{"compound": "Ge dangling bond bonded to two Si atoms and one Ge atom near the interface between SiO₂ and fully relaxed Si₀.₅Ge₀.₅(001)", "system": "0.5 Å into the Si0.5Ge0.5 from interface 2, total charge 0, reaction: Ge• + H2O → Ge-OH + H", "method": "r2SCAN+rVV10 + transition-state theory with a kT/h prefactor", "remark": "one path at one site in one model; the released atom ends up bonded, not free; not checked against measurements", "common logarithm of the forward rate coefficient in s⁻¹, with zero-point correction, at 125 °C": 0.6, "common logarithm of the forward rate coefficient in s⁻¹, with zero-point correction, at 400 °C": 5.8, "log10 of the backward rate constant in s⁻¹, including ZPE correction, at 125 °C": 3.3, "log10 of the backward rate constant in s⁻¹, including ZPE correction, at 400 °C": 7.4}
{"compound": "O vacancy near the interface of SiO₂ on Si₀.₇₅Ge₀.₂₅(110) at the in-plane lattice constant of Si", "system": "0.1 Å into the Si0.75Ge0.25 from interface 1, total charge 0, reaction: Si-Si + H2 → Si-H + H-Si", "method": "HISS + transition-state theory with a kT/h prefactor", "remark": "one path at one site in one model; not checked against measurements", "common logarithm of the forward rate coefficient in s⁻¹, with zero-point correction, at 125 °C": -17.0, "common logarithm of the forward rate coefficient in s⁻¹, with zero-point correction, at 400 °C": -4.5, "log10 of the backward rate constant in s⁻¹, including ZPE correction, at 125 °C": -20.3, "log10 of the backward rate constant in s⁻¹, including ZPE correction, at 400 °C": -6.5}
{"compound": "a C dangling bond (backed by three Si) near the interface of SiO2 on the polar faces of 4H-SiC", "system": "0.8 Å into the 4H-SiC from interface 2, the C face, (000-1), of 4H-SiC against SiO2, total charge 0, reaction: C-H → bare C + H on a nearby anion", "method": "HISS + transition-state theory with a kT/h prefactor", "remark": "one path at one site in one model; the same calculation in HSE06 missed its lab check", "common logarithm of the forward rate coefficient in s⁻¹, with zero-point correction, at 125 °C": -21.7, "common logarithm of the forward rate coefficient in s⁻¹, with zero-point correction, at 400 °C": -7.3}
{"compound": "SiO₂/Si(001) (model 3)", "system": "Si dangling bond (backed by three Si, a centre of the Pb family) near the interface, 0.9 Å into the Si from interface 1, total charge 0, reaction: Si-H + H′2 → Si-H′ + HH′", "method": "HISS + transition-state theory with a kT/h prefactor", "remark": "one path at one site in one model; the same calculation in HSE06 missed its lab check", "common logarithm of the forward rate coefficient in s⁻¹, with zero-point correction, at 125 °C": -21.9, "common logarithm of the forward rate coefficient in s⁻¹, with zero-point correction, at 400 °C": -7.4, "log10 of the backward rate constant in s⁻¹, including ZPE correction, at 125 °C": -20.1, "log10 of the backward rate constant in s⁻¹, including ZPE correction, at 400 °C": -6.4}